Computed values

* Y2ZrN3 in P-3m1: r2SCAN meta-GGA relative spread of the superconducting gap over the Fermi surface (r2SCAN, with any SOC correction) 45 %, clean-limit λL (r2SCAN, SOC-corrected where applicable) 50 nm, intrinsic coherence length ξ0 (r²SCAN, SOC-corrected where applicable) 824 nm, product λ⟨ω²⟩ of EPC constant and mean square phonon frequency in r2SCAN, with any SOC correction 772 meV², ω_log (r2SCAN, with any SOC correction) 36.2 meV
* ZrTi3N4 in Pm-3m: r2SCAN meta-GGA relative spread of the superconducting gap over the Fermi surface (r2SCAN, with any SOC correction) 31 %, clean-limit λL (r2SCAN, SOC-corrected where applicable) 36 nm, intrinsic coherence length ξ0 (r²SCAN, SOC-corrected where applicable) 33 nm, product λ⟨ω²⟩ of EPC constant and mean square phonon frequency in r2SCAN, with any SOC correction 1154 meV², ω_log (r2SCAN, with any SOC correction) 27.4 meV, Jd (clean limit) 235 MA/cm²